- AgAu₆Zn₅ (Cmmm): DFT (r2SCAN) silver 4d occupation number per atom 9.9, band center ε_4d − E_F of occupied Ag states -4.89 eV, gold 5d occupation number per atom 9.8, band center ε_5d − E_F of occupied Au states -4.97 eV, zinc 3d occupation number per atom 10, band center ε_3d − E_F of occupied Zn states -7.83 eV
- TaPtGe (Pnma): DFT (r2SCAN) germanium 4p occupation number per atom 3.0, band center ε_4p − E_F of occupied Ge states -4.95 eV
- CuSc₂Zn₁₆ (R3m): DFT (r2SCAN) scandium 3d occupation number per atom 2.3, band center ε_3d − E_F of occupied Sc states -1.55 eV, copper 3d occupation number per atom 9.8, band center ε_3d − E_F of occupied Cu states -3.15 eV, zinc 3d occupation number per atom 10, band center ε_3d − E_F of occupied Zn states -7.84 eV
- AgCs₂F₄ (Cmce): DFT (r2SCAN) cesium 5p occupation number per atom 5.9, barycentre of the filled part of the Cs 5p band referenced to the valence band edge E_v -6.86 eV, silver 4d occupation number per atom 9.3, barycentre of the filled part of the Ag 4d band referenced to the valence band edge E_v -2.87 eV, fluorine 2p occupation number per atom 5.7, barycentre of the filled part of the F 2p band referenced to the valence band edge E_v -3.09 eV
- RhRuSe₄Ti (Cm): DFT (r2SCAN) rhodium 4d occupation number per atom 8.1, band center ε_4d − E_F of occupied Rh states -3.12 eV, titanium 3d occupation number per atom 2.8, band center ε_3d − E_F of occupied Ti states -2.92 eV, ruthenium 4d occupation number per atom 7.2, band center ε_4d − E_F of occupied Ru states -2.52 eV
- Au₄LaSc (P4/mmm): DFT (r2SCAN) lanthanum 5d occupation number per atom 2.4, band center ε_5d − E_F of occupied La states -2.84 eV, lanthanum 4f occupation number per atom 0.2, band center ε_4f − E_F of occupied La states -2.60 eV, scandium 3d occupation number per atom 1.8, band center ε_3d − E_F of occupied Sc states -2.70 eV
- Ca₃Ga₄Zn₄ (Immm): DFT (r2SCAN) zinc 3d occupation number per atom 10, band center ε_3d − E_F of occupied Zn states -7.42 eV, gallium 4s occupation number per atom 1.5, band center ε_4s − E_F of occupied Ga states -6.34 eV, gallium 4p occupation number per atom 3.3, band center ε_4p − E_F of occupied Ga states -2.19 eV
- LaRh6Sn4 (P-6m2): DFT (r2SCAN) lanthanum 5d occupation number per atom 2.1, band center ε_5d − E_F of occupied La states -2.60 eV, lanthanum 4f occupation number per atom 0.2, band center ε_4f − E_F of occupied La states -1.66 eV, rhodium 4d occupation number per atom 8.5, band center ε_4d − E_F of occupied Rh states -2.23 eV
- Ag₃F₈Sb (C222): r²SCAN+rVV10 silver 4d occupation number per atom 9.9, barycentre of the filled part of the Ag 4d band referenced to the valence band edge E_v -1.49 eV, antimony 5s occupation number per atom 0.6, barycentre of the filled part of the Sb 5s band referenced to the valence band edge E_v -10.05 eV, antimony 5p occupation number per atom 0.8, barycentre of the filled part of the Sb 5p band referenced to the valence band edge E_v -6.98 eV
- Bi2ScAlO6 (P21/c): DFT (r2SCAN) aluminum 3p occupation number per atom 0.6, barycentre of the filled part of the Al 3p band referenced to the valence band edge E_v -4.44 eV, oxygen 2p occupation number per atom 5.0, barycentre of the filled part of the O 2p band referenced to the valence band edge E_v -2.90 eV
- Br₆Cs₃Hg (Cmc2₁): r²SCAN+rVV10 cesium 5p occupation number per atom 6.0, band center ε_5p − E_F of occupied Cs states -8.01 eV, mercury 5d occupation number per atom 10, band center ε_5d − E_F of occupied Hg states -6.77 eV, bromine 4p occupation number per atom 5.6, band center ε_4p − E_F of occupied Br states -2.30 eV
- Ba₂GeInSe₅ (Cmc2₁): r²SCAN+rVV10 barium 5p occupation number per atom 6.0, band center ε_5p − E_F of occupied Ba states -12.64 eV, indium 5s occupation number per atom 1.0, band center ε_5s − E_F of occupied In states -6.23 eV, indium 5p occupation number per atom 1.6, germanium 4s occupation number per atom 1.7
- V2Mo (I4/mmm): DFT (r2SCAN) vanadium 3d occupation number per atom 3.9, band center ε_3d − E_F of occupied V states -1.43 eV, molybdenum 4d occupation number per atom 5.4, band center ε_4d − E_F of occupied Mo states -2.15 eV
- AgCa₂Te₄Y (P2/m): r²SCAN+rVV10 silver 4d occupation number per atom 9.9, barycentre of the filled part of the Ag 4d band referenced to the valence band edge E_v -3.43 eV, yttrium 4d occupation number per atom 1.8, tellurium 5s occupation number per atom 1.8, barycentre of the filled part of the Te 5s band referenced to the valence band edge E_v -10.76 eV, tellurium 5p occupation number per atom 5.1
- AgCrRb₂Se₄ (Fddd): r²SCAN+rVV10 rubidium 4p occupation number per atom 6.0, band center ε_4p − E_F of occupied Rb states -10.81 eV, silver 4d occupation number per atom 9.7, band center ε_4d − E_F of occupied Ag states -3.96 eV, chromium 3d occupation number per atom 5.0, band center ε_3d − E_F of occupied Cr states -2.53 eV
- Ba2Au5Al5 (Amm2): DFT (r2SCAN) barium 5p occupation number per atom 6.0, band center ε_5p − E_F of occupied Ba states -13.88 eV, gold 5d occupation number per atom 9.6, band center ε_5d − E_F of occupied Au states -5.24 eV, aluminum 3p occupation number per atom 2.6, band center ε_3p − E_F of occupied Al states -3.59 eV